First-principles data

Co₂Ga₃Sc (space group Cmcm); r2SCAN+rVV10; formation energy from the elements: -0.36 eV per atom
TaMoC (space group C2/m), temperature: 1600; PET-MAD, by classical dynamics at 300 K; linear thermal expansivity at room temperature by molecular dynamics using a universal machine-learned force field: 6.1 ×10⁻⁶ K⁻¹
NiSn₃Sr (space group I4mm); DFT-PBEsol; magnetization M: 0.00 μB/atom
IPb₂Sb (space group R3̄m), Hᵢ; a hydrogen-like model (on r2SCAN+rVV10's band mass) (remark: a hydrogen-like estimate); deepest defect level measured from the nearest band edge: 0.00 eV; acceptor level above the VBM: 0.00 eV
CuGe₂LaLi (space group I4̄m2); DFT (r2SCAN); atomic volume: 18.7 A^3/atom
Ca3Ga2O6 (space group P21/c); hybrid DFT (HSE06); calculated bandgap energy: 5.02 eV
LaBeN (space group Cmcm); optB86b-vdW; formation energy from the elements: -1.06 eV per atom
Al₄GeO₈ (space group C2/m), Nᵢ; the study of a defect (r2SCAN, against HSE06's band edges); E_form (mid-gap Fermi level, growth conditions favoring the defect): 5.55 eV; interstitial E_f at E_F = E_g/2 (elemental chemical potential): 4.52 eV
CuTbTe₂ (space group P3m1); DFT (r2SCAN); energy separation to the next conduction band at the CBM: 1.91 eV; closest approach in energy of the top valence band to the next lower band around the VBM: 0.00 eV; minimum eigenvalue of the hole effective-mass tensor: 0.30 m_e; maximum eigenvalue of the hole effective-mass tensor: 0.57 m_e; magnitude of the exchange splitting of the valence band edge: 0.00 eV; splitting between the top two valence bands at the VBM: 0.01 eV
Cu₂TiV (space group P4/nmm); DFT (r2SCAN); modulus of rigidity: 54 GPa; Young's modulus (Y): 146 GPa
OTi₄Zn₂(311̄) surface (space group C2/m); DFT-PBEsol; electron work function: 4.00 eV
N₄O₃S₄ (space group P2₁/c); r2SCAN+rVV10; ρ: 2.25 g/cm³; E_hull (compound itself excluded from the hull): 599 meV/atom; cohesive energy: 3.49 eV per atom
Cl₈Mg₃Tl₂(100) surface (space group C2/m); r2SCAN+rVV10; E_vac − E_VBM: 6.14 eV
InAsS4 (space group I-4), (101) surface; DFT (r2SCAN) (remark: may be polar); surface energy: 0.34 J/m²
N₆Sr₅Ti₂ (space group P1̄); hybrid DFT (HSE06); calculated min. direct gap: 2.74 eV; bandgap calculated with spin–orbit coupling (SOC): 2.43 eV; ρ: 4.52 g/cm³; E_hull (compound itself excluded from the hull): -16 meV/atom
F₆Hg₃O₂Si (space group P3̄m1); HSE06+D3; atomic volume: 15.6 A^3/atom